{"formula": "zinc tin oxide (ZnSnO3)", "sg": "R3c, no. 161", "xc": "DFT-LDA", "enthalpy of formation [eV/atom]": -1.9}
{"formula": "tungsten zirconium sulfide (WZrS4)", "case": "atomically thin sheet", "xc": "DFT (PBE)", "enthalpy of formation [eV/atom]": -1.0}
{"formula": "lead lanthanum copper oxide (PbLa2Cu2O6)", "sg": "I4/mmm, no. 139", "xc": "revTPSS", "remark": "doubtful: it includes the strain energy of another functional's geometry", "enthalpy of formation [eV/atom]": -1.9}
{"formula": "CaZnAsI", "sg": "R3m, no. 160", "xc": "PET-MAD-S 1.6+D3(BJ) (machine-learned potential)", "remark": "doubtful: it relaxed to a cell whose proportions differ from the given one's by over 8%", "enthalpy of formation [eV/atom]": -1.2}
{"formula": "barium titanium niobium oxide (Ba2TiNbO6)", "sg": "Fm-3m, no. 225", "xc": "DFT-LDA", "enthalpy of formation [eV/atom]": -3.4}
{"formula": "beta-Fe2Ge", "xc": "BLYP", "remark": "doubtful: it includes the strain energy of another functional's geometry", "enthalpy of formation [eV/atom]": 0.2}
{"formula": "tungsten molybdenum rhenium sulfide (WMo2ReS8)", "sg": "P3m1, no. 156", "xc": "DFT (PBE)", "remark": "doubtful: it includes the strain energy of another functional's geometry", "enthalpy of formation [eV/atom]": -0.7}
{"formula": "B1 ScN", "experiment": "formation enthalpy = -1.474 eV/atom (single crystal, 298 K)", "xc": "r2SCAN meta-GGA", "enthalpy of formation [eV/atom]": -2.2}
{"formula": "chromium gold germanide (Cr3AuGe6)", "sg": "C2/m, no. 12", "xc": "DFT (PBE)", "enthalpy of formation [eV/atom]": 0.2}
{"formula": "HfTiS4", "sg": "P2/m", "xc": "SevenNet-0+D3(BJ) (machine-learned potential)", "enthalpy of formation [eV/atom]": -1.5}
{"formula": "IrCuAl2", "sg": "Cmmm", "xc": "DFT (PBE)", "remark": "doubtful: it includes the strain energy of another functional's geometry", "enthalpy of formation [eV/atom]": -0.4}
{"formula": "V12AsP6", "sg": "P-6, no. 174", "xc": "DFT (PBE)", "enthalpy of formation [eV/atom]": -0.8}